Relaxed structures from a DFT study of iPrOH adsorbed on bare Pt(111)

They can include metastable forms and reference structures, such as a clean host or a free molecule. Learned potentials proposed many of the starting structures, and made any amorphous part.

A slab (C3H8OPt64), relaxed in r2SCAN+rVV10 with the first 32 atoms held:
76
Lattice="11.1024 0 0 -5.5512 9.615 0 0 0 28" pbc="T T F"
Pt 0 1.603 5
Pt 2.776 1.603 5
Pt 5.551 1.603 5
Pt 8.327 1.603 5
Pt -1.388 4.006 5
Pt 1.388 4.006 5
Pt 4.163 4.006 5
Pt 6.939 4.006 5
Pt -2.776 6.41 5
Pt 0 6.41 5
Pt 2.776 6.41 5
Pt 5.551 6.41 5
Pt -4.163 8.814 5
Pt -1.388 8.814 5
Pt 1.388 8.814 5
Pt 4.163 8.814 5
Pt 1.388 0.801 7.266
Pt 4.163 0.801 7.266
Pt 6.939 0.801 7.266
Pt 9.715 0.801 7.266
Pt 0 3.205 7.266
Pt 2.776 3.205 7.266
Pt 5.551 3.205 7.266
Pt 8.327 3.205 7.266
Pt -1.388 5.609 7.266
Pt 1.388 5.609 7.266
Pt 4.163 5.609 7.266
Pt 6.939 5.609 7.266
Pt -2.776 8.012 7.266
Pt 0 8.012 7.266
Pt 2.776 8.012 7.266
Pt 5.551 8.012 7.266
Pt 1.378 2.398 9.503
Pt 4.155 2.4 9.51
Pt 6.933 2.401 9.509
Pt 9.709 2.399 9.505
Pt -0.007 4.815 9.526
Pt 2.771 4.804 9.508
Pt 5.544 4.807 9.509
Pt 8.316 4.804 9.509
Pt -1.385 7.201 9.533
Pt 1.378 7.208 9.523
Pt 4.158 7.213 9.503
Pt 6.931 7.212 9.504
Pt -2.784 9.61 9.504
Pt -0.007 9.614 9.511
Pt 2.772 9.612 9.503
Pt 5.544 9.612 9.511
Pt -0.017 1.593 11.795
Pt 2.76 1.595 11.794
Pt 5.534 1.601 11.795
Pt 8.308 1.592 11.794
Pt -1.424 3.978 11.781
Pt 1.387 3.979 11.777
Pt 4.152 3.999 11.795
Pt 6.914 3.997 11.795
Pt -2.822 6.404 11.788
Pt -0.039 6.404 11.834
Pt 2.78 6.405 11.781
Pt 5.532 6.406 11.794
Pt -4.184 8.81 11.794
Pt -1.416 8.83 11.787
Pt 1.379 8.827 11.786
Pt 4.147 8.81 11.794
H 1.099 4.642 14.128
O 0.173 6.502 14.08
H 0.938 7.1 14.096
H -1.368 4.412 14.291
C 0.525 5.285 14.819
C -0.769 4.612 15.189
H -0.566 3.655 15.672
H 2.312 6.159 15.658
H -1.356 5.24 15.862
C 1.391 5.673 15.994
H 1.675 4.78 16.553
H 0.855 6.347 16.665

A slab (C3H8OPt64), relaxed in r2SCAN+rVV10 with the first 32 atoms held:
76
Lattice="11.1024 0 0 -5.5512 9.615 0 0 0 28" pbc="T T F"
Pt 0 1.603 5
Pt 2.776 1.603 5
Pt 5.551 1.603 5
Pt 8.327 1.603 5
Pt -1.388 4.006 5
Pt 1.388 4.006 5
Pt 4.163 4.006 5
Pt 6.939 4.006 5
Pt -2.776 6.41 5
Pt 0 6.41 5
Pt 2.776 6.41 5
Pt 5.551 6.41 5
Pt -4.163 8.814 5
Pt -1.388 8.814 5
Pt 1.388 8.814 5
Pt 4.163 8.814 5
Pt 1.388 0.801 7.266
Pt 4.163 0.801 7.266
Pt 6.939 0.801 7.266
Pt 9.715 0.801 7.266
Pt 0 3.205 7.266
Pt 2.776 3.205 7.266
Pt 5.551 3.205 7.266
Pt 8.327 3.205 7.266
Pt -1.388 5.609 7.266
Pt 1.388 5.609 7.266
Pt 4.163 5.609 7.266
Pt 6.939 5.609 7.266
Pt -2.776 8.012 7.266
Pt 0 8.012 7.266
Pt 2.776 8.012 7.266
Pt 5.551 8.012 7.266
Pt 5.54 -0.001 9.525
Pt 8.321 0.006 9.502
Pt 11.096 0.006 9.503
Pt 1.378 2.405 9.504
Pt 4.157 2.409 9.51
Pt 6.935 2.405 9.504
Pt 9.707 2.406 9.511
Pt -0.009 4.808 9.503
Pt 2.768 4.81 9.51
Pt 5.545 4.809 9.509
Pt 8.322 4.806 9.503
Pt -1.394 7.219 9.524
Pt 1.384 7.214 9.51
Pt 4.156 7.215 9.51
Pt 6.93 7.213 9.51
Pt -2.769 9.611 9.533
Pt -0.021 1.613 11.794
Pt 2.747 1.635 11.787
Pt 5.544 1.627 11.783
Pt 8.312 1.608 11.792
Pt -1.402 4.011 11.794
Pt 1.371 4.014 11.794
Pt 4.148 4.018 11.795
Pt 6.924 4.01 11.794
Pt -2.803 6.395 11.779
Pt 0.002 6.399 11.783
Pt 2.764 6.414 11.797
Pt 5.529 6.413 11.795
Pt -4.21 8.823 11.784
Pt -1.42 8.833 11.834
Pt 1.393 8.816 11.786
Pt 4.143 8.821 11.793
H -0.31 8.384 14.098
O -1.215 8.733 14.079
H -2.328 6.981 14.166
H -3.8 8.98 14.273
C -2.078 7.821 14.836
C -3.324 8.591 15.183
H -0.409 6.769 15.713
H -4.041 7.936 15.679
H -3.091 9.434 15.837
C -1.303 7.313 16.03
H -1.923 6.624 16.605
H -1.008 8.14 16.679

A slab (C3H8OPt64), relaxed in r2SCAN+rVV10 with the first 32 atoms held:
76
Lattice="11.1024 0 0 -5.5512 9.615 0 0 0 28" pbc="T T F"
Pt 0 1.603 5
Pt 2.776 1.603 5
Pt 5.551 1.603 5
Pt 8.327 1.603 5
Pt -1.388 4.006 5
Pt 1.388 4.006 5
Pt 4.163 4.006 5
Pt 6.939 4.006 5
Pt -2.776 6.41 5
Pt 0 6.41 5
Pt 2.776 6.41 5
Pt 5.551 6.41 5
Pt -4.163 8.814 5
Pt -1.388 8.814 5
Pt 1.388 8.814 5
Pt 4.163 8.814 5
Pt 1.388 0.801 7.266
Pt 4.163 0.801 7.266
Pt 6.939 0.801 7.266
Pt 9.715 0.801 7.266
Pt 0 3.205 7.266
Pt 2.776 3.205 7.266
Pt 5.551 3.205 7.266
Pt 8.327 3.205 7.266
Pt -1.388 5.609 7.266
Pt 1.388 5.609 7.266
Pt 4.163 5.609 7.266
Pt 6.939 5.609 7.266
Pt -2.776 8.012 7.266
Pt 0 8.012 7.266
Pt 2.776 8.012 7.266
Pt 5.551 8.012 7.266
Pt 0.006 0.008 9.504
Pt 2.78 0.008 9.503
Pt 5.561 0.001 9.523
Pt -1.38 2.407 9.503
Pt 1.393 2.409 9.511
Pt 4.164 2.409 9.502
Pt 6.945 2.411 9.509
Pt -2.769 4.812 9.51
Pt 0.008 4.81 9.503
Pt 2.779 4.811 9.504
Pt 5.555 4.812 9.509
Pt -4.158 7.217 9.51
Pt -1.384 7.214 9.51
Pt 1.392 7.221 9.525
Pt 4.171 7.215 9.511
Pt 2.769 9.612 9.533
Pt 0.019 1.616 11.795
Pt 2.785 1.613 11.794
Pt 5.55 1.635 11.777
Pt 8.357 1.639 11.785
Pt -1.372 4.021 11.793
Pt 1.399 4.018 11.792
Pt 4.173 4.019 11.794
Pt 6.951 4.025 11.795
Pt -2.768 6.418 11.797
Pt -0.002 6.406 11.787
Pt 2.799 6.405 11.784
Pt 5.568 6.418 11.795
Pt -4.15 8.825 11.794
Pt -1.4 8.818 11.782
Pt 1.419 8.834 11.834
Pt 4.205 8.824 11.787
H 0.512 8.058 14.098
O 1.236 8.704 14.078
H 5.75 0.888 14.151
H 8.202 1.264 14.293
C 6.369 0.276 14.831
C 7.624 1.023 15.195
H 7.368 1.963 15.686
H -0.903 8.902 15.679
H 8.253 0.427 15.859
C -0.01 9.44 16.011
H 5.209 0.693 16.582
H 0.574 8.793 16.669

A slab (C3H8OPt64), relaxed in r2SCAN+rVV10 with the first 32 atoms held:
76
Lattice="11.1024 0 0 -5.5512 9.615 0 0 0 28" pbc="T T F"
Pt 0 1.603 5
Pt 2.776 1.603 5
Pt 5.551 1.603 5
Pt 8.327 1.603 5
Pt -1.388 4.006 5
Pt 1.388 4.006 5
Pt 4.163 4.006 5
Pt 6.939 4.006 5
Pt -2.776 6.41 5
Pt 0 6.41 5
Pt 2.776 6.41 5
Pt 5.551 6.41 5
Pt -4.163 8.814 5
Pt -1.388 8.814 5
Pt 1.388 8.814 5
Pt 4.163 8.814 5
Pt 1.388 0.801 7.266
Pt 4.163 0.801 7.266
Pt 6.939 0.801 7.266
Pt 9.715 0.801 7.266
Pt 0 3.205 7.266
Pt 2.776 3.205 7.266
Pt 5.551 3.205 7.266
Pt 8.327 3.205 7.266
Pt -1.388 5.609 7.266
Pt 1.388 5.609 7.266
Pt 4.163 5.609 7.266
Pt 6.939 5.609 7.266
Pt -2.776 8.012 7.266
Pt 0 8.012 7.266
Pt 2.776 8.012 7.266
Pt 5.551 8.012 7.266
Pt 5.544 0.001 9.508
Pt 11.093 -0.001 9.511
Pt 1.376 2.402 9.503
Pt 4.153 2.402 9.509
Pt 6.932 2.402 9.508
Pt 9.708 2.4 9.504
Pt -0.01 4.817 9.527
Pt 2.768 4.807 9.509
Pt 5.542 4.809 9.509
Pt 8.315 4.805 9.508
Pt -1.385 7.203 9.528
Pt 1.374 7.208 9.525
Pt 4.156 7.215 9.502
Pt 6.931 7.213 9.506
Pt -2.786 9.612 9.505
Pt 2.771 9.614 9.504
Pt -0.021 1.599 11.793
Pt 2.753 1.605 11.793
Pt 5.532 1.608 11.793
Pt 8.306 1.599 11.794
Pt -1.42 3.985 11.781
Pt 1.379 3.989 11.779
Pt 4.146 4.004 11.794
Pt 6.912 4 11.794
Pt -2.827 6.408 11.783
Pt -0.04 6.409 11.846
Pt 2.774 6.407 11.784
Pt 5.524 6.41 11.794
Pt -4.192 8.817 11.796
Pt -1.422 8.838 11.78
Pt 1.377 8.827 11.783
Pt 4.143 8.813 11.795
O 0.268 6.307 14.113
H -2.44 6.455 14.182
H 1.143 6.722 14.154
H -1.21 8.661 14.182
H -1.783 5.072 15.083
C -1.905 6.156 15.098
C -0.668 8.361 15.093
H 0.317 8.831 15.068
C -0.572 6.855 15.177
H -2.525 6.436 15.95
H -1.217 8.751 15.952
H -0.063 6.566 16.105

A slab (C3H8OPt64), relaxed in rev-vdW-DF2 with the first 32 atoms held:
76
Lattice="11.1835 0 0 -5.5917 9.6852 0 0 0 28.2044" pbc="T T F"
Pt 0 1.615 5.037
Pt 2.796 1.615 5.037
Pt 5.591 1.615 5.037
Pt 8.388 1.615 5.037
Pt -1.398 4.035 5.037
Pt 1.398 4.035 5.037
Pt 4.193 4.035 5.037
Pt 6.99 4.035 5.037
Pt -2.796 6.457 5.037
Pt 0 6.457 5.037
Pt 2.796 6.457 5.037
Pt 5.592 6.457 5.037
Pt -4.193 8.878 5.037
Pt -1.398 8.878 5.037
Pt 1.398 8.878 5.037
Pt 4.193 8.878 5.037
Pt 1.398 0.807 7.319
Pt 4.193 0.807 7.319
Pt 6.99 0.807 7.319
Pt 9.786 0.807 7.319
Pt 0 3.228 7.319
Pt 2.796 3.228 7.319
Pt 5.592 3.228 7.319
Pt 8.388 3.228 7.319
Pt -1.398 5.65 7.319
Pt 1.398 5.65 7.319
Pt 4.193 5.65 7.319
Pt 6.99 5.65 7.319
Pt -2.796 8.07 7.319
Pt 0 8.07 7.319
Pt 2.796 8.07 7.319
Pt 5.592 8.07 7.319
Pt 5.587 0 9.58
Pt 1.391 2.417 9.572
Pt 4.189 2.419 9.579
Pt 6.986 2.419 9.578
Pt 9.783 2.418 9.574
Pt 2.793 4.84 9.577
Pt 5.587 4.843 9.578
Pt 8.38 4.84 9.578
Pt -0.005 4.85 9.594
Pt -1.393 7.256 9.599
Pt 1.39 7.261 9.59
Pt 4.191 7.266 9.572
Pt 6.985 7.265 9.574
Pt -2.802 9.681 9.574
Pt 2.795 9.683 9.573
Pt 5.587 9.683 9.58
Pt -0.011 1.608 11.877
Pt 2.785 1.609 11.877
Pt 5.581 1.614 11.878
Pt 8.375 1.607 11.877
Pt -1.427 4.013 11.864
Pt 1.402 4.013 11.862
Pt 4.188 4.031 11.878
Pt 6.971 4.029 11.878
Pt -2.833 6.453 11.87
Pt -0.031 6.451 11.916
Pt 2.805 6.454 11.862
Pt 5.579 6.455 11.876
Pt -4.207 8.877 11.876
Pt -1.419 8.894 11.87
Pt 1.394 8.891 11.869
Pt 4.184 8.876 11.877
O 0.185 6.563 14.213
H 0.954 7.172 14.204
H 1.142 4.705 14.256
H -1.326 4.431 14.44
C 0.563 5.349 14.955
C -0.724 4.655 15.339
H -0.5 3.701 15.837
H 2.354 6.254 15.78
H -1.324 5.285 16.013
C 1.438 5.748 16.126
H 1.745 4.852 16.683
H 0.895 6.417 16.811

A slab (C3H8OPt64), relaxed in vdW-DF2 with the first 32 atoms held:
76
Lattice="11.6431 0 0 -5.8215 10.0832 0 0 0 29.3636" pbc="T T F"
Pt 0 1.681 5.243
Pt 2.911 1.681 5.243
Pt 5.821 1.681 5.243
Pt 8.732 1.681 5.243
Pt -1.456 4.201 5.243
Pt 1.456 4.201 5.243
Pt 4.366 4.201 5.243
Pt 7.277 4.201 5.243
Pt -2.911 6.722 5.243
Pt 0 6.722 5.243
Pt 2.911 6.722 5.243
Pt 5.821 6.722 5.243
Pt -4.366 9.243 5.243
Pt -1.456 9.243 5.243
Pt 1.456 9.243 5.243
Pt 4.366 9.243 5.243
Pt 1.456 0.84 7.62
Pt 4.366 0.84 7.62
Pt 7.277 0.84 7.62
Pt 10.188 0.84 7.62
Pt 0 3.361 7.62
Pt 2.911 3.361 7.62
Pt 5.821 3.361 7.62
Pt 8.732 3.361 7.62
Pt -1.456 5.882 7.62
Pt 1.456 5.882 7.62
Pt 4.366 5.882 7.62
Pt 7.277 5.882 7.62
Pt -2.911 8.402 7.62
Pt 0 8.402 7.62
Pt 2.911 8.402 7.62
Pt 5.821 8.402 7.62
Pt 1.441 2.512 9.962
Pt 4.354 2.515 9.972
Pt 7.267 2.515 9.971
Pt 10.179 2.513 9.964
Pt -0.011 5.049 9.99
Pt 2.902 5.036 9.968
Pt 5.81 5.039 9.971
Pt 8.717 5.037 9.969
Pt -1.456 7.55 9.994
Pt 1.44 7.556 9.986
Pt 4.357 7.563 9.964
Pt 7.266 7.562 9.966
Pt -2.924 10.075 9.965
Pt -0.011 10.08 9.971
Pt 2.904 10.077 9.964
Pt 5.81 10.078 9.975
Pt -0.027 1.666 12.377
Pt 2.883 1.667 12.375
Pt 5.795 1.674 12.377
Pt 8.705 1.665 12.376
Pt -1.505 4.163 12.355
Pt 1.45 4.164 12.353
Pt 4.346 4.188 12.377
Pt 7.239 4.184 12.377
Pt -2.973 6.71 12.365
Pt -0.053 6.705 12.407
Pt 2.91 6.711 12.357
Pt 5.793 6.714 12.376
Pt -4.398 9.235 12.377
Pt 4.34 9.234 12.378
Pt -1.495 9.259 12.364
Pt 1.439 9.254 12.364
O 0.135 6.849 14.873
H 0.89 7.467 14.88
H 1.114 4.998 15.016
H -1.361 4.69 15.131
C 0.512 5.639 15.671
C -0.793 4.939 16.032
H -0.579 4.009 16.563
H 2.257 6.585 16.56
H -1.411 5.578 16.668
C 1.343 6.075 16.878
H 1.637 5.199 17.459
H 0.769 6.744 17.523
